## α-cristobalite SiO2(101) with 4.9 single silanols per nm², C atom (in a molecule with no bond to the surface; bonded to 3 H and C) of intact adsorbed BuSH, coverage 0.61 per nm²
r2SCAN+rVV10 results
bond length C-H: 1.09 Å
bond length C-C: 1.53 Å
height above the adsorbate-free surface's top heavy atom: 1.5 Å